Simulation summary

Calculations on a 2-atom Rh cluster on the β-Si3N4(10-10) surface terminated by 4.5 NH2 and 4.5 NH per nm² (unreacted on the surface) with rev-vdW-DF2 (remark: the same calculation in r2SCAN+rVV10 missed its lab check; may include a change of the surface itself; an atom lies within the surface) yield an energy of the heaped or upright form less the flat-lying form of -0.37 eV.
With ωB97M-V/C-PCM//B3LYP-D4, we obtain for the aqueous cleavage of the Si-N bond of Si(OH)3-NHSiH3 (a cluster model of silicon nitride) by water (helped by HF) (3 further explicit waters, etchant at 1 mol/L, associative path) (remark: this method missed its lab check; in ωB97M-V/SMD it lies below a neighboring minimum, so is no barrier from that side) a Gibbs energy of the second transition state relative to the separated reactants (Si-N breaks and H transfer, 25 °C) of 29.7 kJ/mol.